DFT results

SiO(SO3) [Pna21], gap: G0W0 by derived from HSE06, and from the Bethe-Salpeter equation (on r2SCAN's bands, from G0W0's gap), with any spin-orbit correction → photon energy of the first bright exciton, with its try's spin-orbit shift 6.11 eV
βII-Li3VO4, gap: G0W0 by derived from the Bethe-Salpeter equation (on r2SCAN's bands, from G0W0's gap), with any spin-orbit correction → photon energy of the first bright exciton, with its try's spin-orbit shift 4.53 eV
Rb2ErGaF6 [Fm-3m], gap: G0W0 by derived from HSE06, and from the Bethe-Salpeter equation (on r2SCAN's bands, from G0W0's gap), with any spin-orbit correction → photon energy of the first bright exciton, with its try's spin-orbit shift 5.81 eV
ZnTaO3 [P-1] by derived from HSE06, and from the Bethe-Salpeter equation (on r2SCAN's bands, from G0W0's gap), with any spin-orbit correction → photon energy of the first bright exciton, with its try's spin-orbit shift 2.95 eV
Na2CaNb4O8 [P-62m], gap: G0W0 by the Bethe-Salpeter equation (on r2SCAN's bands, from G0W0's gap), with any spin-orbit correction → photon energy of the first bright exciton, with its try's spin-orbit shift 2.23 eV
KCa3GaAl2Ge3O14 [P1] by derived from HSE06, and from the Bethe-Salpeter equation (on r2SCAN's bands, from G0W0's gap), with any spin-orbit correction → photon energy of the first bright exciton, with its try's spin-orbit shift 5.86 eV
Li3TlF6 [R3], gap: G0W0 by derived from HSE06, and from the Bethe-Salpeter equation (on r2SCAN's bands, from G0W0's gap), with any spin-orbit correction → photon energy of the first bright exciton, with its try's spin-orbit shift 5.54 eV
(BF3)(SOF2)(CF4)2 [P1], gap: G0W0 by derived from HSE06, and from the Bethe-Salpeter equation (on r2SCAN's bands, from G0W0's gap), with any spin-orbit correction → photon energy of the first bright exciton, with its try's spin-orbit shift 6.19 eV
Tl3TmF6 [P21/c] by derived from HSE06, and from the Bethe-Salpeter equation (on r2SCAN's bands, from G0W0's gap), with any spin-orbit correction → photon energy of the first bright exciton, with its try's spin-orbit shift 5.74 eV
pyrochlore Sc2Ge2O7, gap: G0W0 by derived from HSE06, and from the Bethe-Salpeter equation (on r2SCAN's bands, from G0W0's gap), with any spin-orbit correction → photon energy of the first bright exciton, with its try's spin-orbit shift 5.84 eV
Ca2Al3O6 [I-43m], gap: G0W0 by the Bethe-Salpeter equation (on r2SCAN's bands, from G0W0's gap), with any spin-orbit correction → photon energy of the first bright exciton, with its try's spin-orbit shift 2.06 eV
HfTiSn2O6 [R3m], gap: G0W0 by derived from HSE06, and from the Bethe-Salpeter equation (on r2SCAN's bands, from G0W0's gap), with any spin-orbit correction → photon energy of the first bright exciton, with its try's spin-orbit shift 3.30 eV
Rb7Na3Er4(IO3)F21 [R3m], gap: G0W0 by derived from HSE06, and from the Bethe-Salpeter equation (on r2SCAN's bands, from G0W0's gap), with any spin-orbit correction → photon energy of the first bright exciton, with its try's spin-orbit shift 5.76 eV
(BF3)(SeOF2)(CF4)2 [P1], gap: G0W0 by derived from HSE06, and from the Bethe-Salpeter equation (on r2SCAN's bands, from G0W0's gap), with any spin-orbit correction → photon energy of the first bright exciton, with its try's spin-orbit shift 7.23 eV
Ba2BiSbO6 [R-3] by derived from HSE06, and from the Bethe-Salpeter equation (on r2SCAN's bands, from G0W0's gap), with any spin-orbit correction → photon energy of the first bright exciton, with its try's spin-orbit shift 3.74 eV
B-type Dy2O3 by derived from HSE06, and from the Bethe-Salpeter equation (on r2SCAN's bands, from G0W0's gap), with any spin-orbit correction → photon energy of the first bright exciton, with its try's spin-orbit shift 5.96 eV
Ba3Sn2O6 [R3c], gap: G0W0 by the Bethe-Salpeter equation (on r2SCAN's bands, from G0W0's gap), with any spin-orbit correction → photon energy of the first bright exciton, with its try's spin-orbit shift 3.32 eV
LiDy2TaO6 [P21/c], gap: G0W0 by derived from HSE06, and from the Bethe-Salpeter equation (on r2SCAN's bands, from G0W0's gap), with any spin-orbit correction → photon energy of the first bright exciton, with its try's spin-orbit shift 5.43 eV
Na3NbO4 [I-43m] by derived from HSE06, and from the Bethe-Salpeter equation (on r2SCAN's bands, from G0W0's gap), with any spin-orbit correction → photon energy of the first bright exciton, with its try's spin-orbit shift 5.25 eV
SrSbO3 [R-3], gap: G0W0 by derived from HSE06, and from the Bethe-Salpeter equation (on r2SCAN's bands, from G0W0's gap), with any spin-orbit correction → photon energy of the first bright exciton, with its try's spin-orbit shift 3.03 eV
In3Sn(PF6)3Cl2 [P1], gap: G0W0 by derived from HSE06, and from the Bethe-Salpeter equation (on r2SCAN's bands, from G0W0's gap), with any spin-orbit correction → photon energy of the first bright exciton, with its try's spin-orbit shift 5.05 eV